## trigonal ordered CdS0.5Se0.5 (11-20) (#156), slab thickness = 4.3 Å
PET-OMAD-S+D3(BJ) (machine-learned potential) results
surface energy γ: 0.5 J/m^2

## ZrRuN2 (R-3m), (11-20) surface, 6.6 Å film
DFT (PBE) results
surface energy γ: 2.6 J/m^2

## L10 FeNi (P4/mmm), (110) surface, 7.0 Å film
PW91 results
remark: doubtful: it includes the strain energy of another functional's geometry
surface energy γ: 2.4 J/m^2

## cubic cuprous oxide (Cu2O) (#224), (111) surface, slab thickness = 9.7 Å
r2SCAN meta-GGA results
surface energy γ: 1.0 J/m^2